[RPBE on r2SCAN+rVV10 geometries] orthorhombic (Pca2_1) Hf0.5Zr0.5O2(001) ferroelectric capacitor with Pd(111) electrodes at zero bias, ferroelectric: ordered alloy, 8 cation layers, single domain, electrodes: FCC Pd strained to the ferroelectric, interfaces: abrupt, polarization reference: cubic fluorite (remark: the same calculation in HSE06 missed its lab check; the electrode is strained by up to 5.4%): electron barrier (interface that the polarization points away from) = 2.12 eV, electron barrier (interface that the polarization points toward) = 2.75 eV, hole barrier (interface that the polarization points away from) = 2.03 eV, hole barrier (interface that the polarization points toward) = 1.41 eV